First-principles data

Hf$_{3}$PtAl$_{3}$Ge$_{2}$ (P31m), neutral vacancy on the hafnium sublattice (V$_\text{Hf}$), 27-atom supercell, referenced to the pure elements
functional: r²SCAN
formation energy: 1.41 eV

Ti$_{5}$Ru$_{6}$As (Immm)
functional: MACE-MPA-0 (machine-learned potential)
formation energy: -0.70 eV per atom

In$_{2}$Al$_{5}$AsSb$_{6}$ (Imm2), neutral arsenic antisite on the indium site (As$_\text{In}$) (next to 2 As and 2 Sb), 28-atom simulation cell
functional: HSE
mean outward shift of the defect site's first shell of neighbours: -0.012 Å
largest shift of a host atom: 0.053 Å

Mg2Au2Ag3 (C2/m), (100) surface, 4.4 Å film
functional: DFT-LDA
work function: 3.62 eV

HfNiGe (Pnma), (010) surface, 5.7 Å film
functional: GGA-PBEsol
density of states within about 0.2 eV of the Fermi level: 0.814 states/eV per atom

MnRh2In (P4/mmm), Pb substituting for In, under -1% of biaxial strain in the (001) plane, 1 in 8
functional: PBEsol+DMFT
largest lasting moment of a d shell in the paramagnet: 3.924 μB
largest instantaneous moment of a d shell: 4.036 μB

YSc$_{2}$Al(110) surface (P4mm), thickness t = 7.0 Å
functional: r²SCAN
work function: 3.18 eV

CsBeBr$_{3}$(010) surface (Cmc2$_{1}$), thickness t = 14.2 Å
functional: N12-SX
remark: doubtful: the cells may differ in a second way, such as a distortion that only some of them made, so their differences needn't come from the stated change
theoretical smallest direct gap: 5.734 eV

Sc$_{3}$Zn$_{2}$In(101) surface (P4/mmm), thickness t = 9.5 Å
functional: HSE
work function: 3.65 eV

TiGeO$_{4}$, thin (100)-oriented layer, roughly 9 angstroms thick, using the ordered phase's crystallographic axes
functional: GGA-PBEsol
electron affinity: 4.51 eV

hexagonal diamond elemental silicon, silver substitutional (Ag$_\text{Si}$), substitution level 1/48
functional: SCC-DFTB (tight binding)
remark: doubtful: the moment doesn't fit the electron count, so bands are partly filled on this k-mesh
net spin moment of the cell: 1.25 μB
largest spin moment on one atom: 0.350 μB

V$_{12}$AuSi$_{3}$ (Pmmm), iron dopant on a vanadium site (Fe$_\text{V}$) (site 4 of 5), substitution level 1/24
functional: SG4
density of states within about 0.4 eV of the Fermi level: 1.137 states/eV per atom

Pd2NiTe2 (Ibam), (010) surface, 22.5 Å film
functional: HISS
density of states within about 0.2 eV of the Fermi level: 0.413 states/eV per atom

Heusler ZrNi2Ga (Fm-3m), (110) surface, 10.7 Å film
functional: BEEF-vdW
surface energy: 1.62 J/m²

BaHfS$_{3}$ (barium hafnium sulfide) (Pnma), (001) surface plane, thickness t = 3.5 Å
functional: HSE
ionization energy: 5.32 eV

SrHfP$_{2}$ (R3m)
functional: DFT-LDA
density of states within about 0.2 eV of the Fermi level: 0.193 states/eV per atom
mean Fermi velocity: 4.996 10⁵ m/s

SrSnO$_{3}$ (strontium tin oxide) (R$\bar{3}$c)
functional: RPA@r2SCAN
remark: doubtful: it includes the strain energy of another functional's geometry
formation energy: -2.54 eV per atom

Hf2MnCo3 (P63/mmc), Sc substituting for Hf, 1 in 12
functional: GGA-PBEsol
remark: not the ground state; doubtful
net spin moment of the cell: 2.958 μB

AlIn4GaSe6 (Cm)
functional: DFT-LDA
remark: doubtful: it includes the strain energy of another functional's geometry
energy of mixing from In5GaSe6 and Al5GaSe6 in the Cm structure: -0.911 meV/atom

Pt$_{3}$In$_{2}$ (P6$_{3}$/mmc), lead dopant on an indium site (Pb$_\text{In}$) (site 2 of 3), substitution level 1/16
functional: HSE
density of states within about 0.4 eV of the Fermi level: 0.173 states/eV per atom

Fe$_{5}$Sb$_{4}$ (Imm2)
functional: PBEsol+DMFT
largest lasting moment of a d shell in the paramagnet: 2.063 μB
largest instantaneous moment of a d shell: 2.453 μB

Y$_{2}$MnFe$_{3}$Ge$_{4}$ (C222)
functional: SevenNet-0 (machine-learned potential)
formation energy: -0.51 eV per atom

Cd$_{8}$S$_{3}$Se$_{5}$ (P3m1), antimony dopant on a selenium site (Sb$_\text{Se}$) (site 2 of 5), substitution level 1/15
functional: vdW-DF-cx
remark: doubtful: it includes the strain energy of another functional's geometry
substitution energy: 2.21 eV

Na$_{4}$MgGe$_{2}$Se$_{6}$ (C2), calcium dopant on a sodium site (Ca$_\text{Na}$) (site 4 of 4), substitution level 1/8
functional: r²SCAN
substitution energy: -0.74 eV

CsBH$_{4}$ (cesium tetrahydridoborate) (F$\bar{4}$3m)
functional: evGW0@r2SCAN
theoretical band gap: 9.19 eV

InSb$_{3}$S$_{6}$ (Cmc2$_{1}$)
functional: rVV10
lattice constant a: 11.34 Å
lattice constant b: 13.89 Å
lattice constant c: 6.768 Å

Ca$_{6}$AuSb$_{2}$(10$\bar{1}$0) surface (P$\bar{6}$2m), thickness t = 14.2 Å
functional: HSE
remark: doubtful
work function: 2.72 eV

Si4GeSn3 (P3m1), neutral Ge-on-Si antisite (site 3 of 4), 32-atom cell
functional: r²SCAN
density of states within about 0.4 eV of the Fermi level: 0.036 states/eV per atom

CaPtZnAl$_{2}$ (I4mm)
functional: GGA-PBEsol
formation energy: -0.64 eV per atom

MoAl$_{5}$ (P6$_{3}$22), hafnium dopant on a molybdenum site (Hf$_\text{Mo}$), substitution level 1/8
functional: SG4
density of states within about 0.4 eV of the Fermi level: 0.247 states/eV per atom

Cd$_{4}$ZnSe$_{2}$Te$_{3}$ (Imm2)
functional: Stillinger-Weber (force field)
volume: 30.2 Å³ per atom

Hf$_{4}$Te$_{5}$S$_{3}$ (Cm)
functional: HSE06+D3(BJ)
remark: doubtful: it includes the strain energy of another functional's geometry
formation energy: -1.28 eV per atom